DFT results

| Crystal | Space group | Case | Theory | Remark | Result | measured |
|---|---|---|---|---|---|---|
| spinel magnesium orthogermanate | - | - | r²SCAN | - | E_f(V_O) at the surface 3.00 eV | - |
| O19 Sc20 | I4/m | - | r²SCAN | - | atomic volume 11.3 Å^3/atom | - |
| Hg1 Sb2 | P-3m1 | interstitial chlorine | r2SCAN+rVV10 | with one Hg atom pushed out of its site, sensitive to the k-mesh, with the framework broken | interstitial chlorine binding energy 0.48 eV | - |
| Bi7 Br8 Rh1 | P2_1/c | (11-1) slab | r2SCAN+rVV10 | - | surface energy σ 0.19 J/m^2 | - |
| O3 Sr1 Zn2 | Immm | interstitial lithium | a hydrogen-like model (on r2SCAN's band mass) | a hydrogen-like estimate | donor level below the CBM 0.01 eV; ionization energy of the deepest defect level, measured from the nearer band edge 0.01 eV | - |
| Nb3 Tc1 | Fm-3m | - | r²SCAN | - | atomic volume 16.8 Å^3/atom | - |
| fcc aluminium | - | (110) slab | r2SCAN+rVV10 | - | surface energy σ 1.30 J/m^2 | Al (Fm-3m): mean surface energy 1.14 J/m² (in ultra high vacuum or helium) |
| Lu2 O7 V2 | P-1 | - | r2SCAN+U | - | shear modulus 44 GPa; Young modulus 118 GPa | - |
| olivine cadmium orthogermanate | - | (100) slab | r²SCAN | - | energy of adsorption of CO using the density functional chosen for this attempt -0.37 eV; energy of adsorption of H2O using the density functional chosen for this attempt -1.02 eV; E_ads(CO) − E_ads(H2O) with this run's functional 0.65 eV | - |
| dialuminum trisulfide | R-3c | - | r²SCAN | - | magnetization M 0.00 μ_B/atom | - |
| Co2 Ga3 Na1 | Cmcm | - | r²SCAN | - | formation enthalpy -0.15 eV atom⁻¹ | - |
| Nb | Im-3m | - | r²SCAN | - | crystallographic density D_x 8.57 g/cc; energy relative to competing phases 0 meV atom⁻¹; cohesive energy E_c 6.43 eV atom⁻¹; density of states at the Fermi level 1.42 per eV per atom | density 8.57 g/cm³ (at STP), cohesive energy 7.5 eV per atom (298 K) |
| calcite-type vanadium(III) borate | - | (10-14) slab | r2SCAN+U+rVV10 | - | surface energy σ 1.26 J/m^2 | - |
| Al7 Cu8 Mn1 O16 | C2/m | (100) slab | r²SCAN | - | surface energy σ 0.93 J/m^2 | - |
| Ce1 Pd1 Sb1 | P6_3/mmc | (10-12) slab | r²SCAN | - | E_vac − E_F 3.29 eV | - |
| Ag2ZnGeTe4 | I-4 | (213) surface | r²SCAN | may be polar | surface energy σ 0.37 J/m^2 | - |